Calculated properties

At the r2SCAN level, Ti3Rh5 (space group Pbam) shows a G of 75.8 GPa, an elastic modulus (E) of 204 GPa, a Poisson's coefficient ν of 0.35, a density of 9.52 g cm⁻³, a bulk modulus B of 225 GPa and an A^U of 0.58.

At the r2SCAN level, LaCuAgIn (space group F-43m) shows a G of 18.2 GPa, an elastic modulus (E) of 50.5 GPa, a Poisson's coefficient ν of 0.39, a density of 8.09 g cm⁻³, a bulk modulus B of 75.3 GPa and an A^U of 0.59.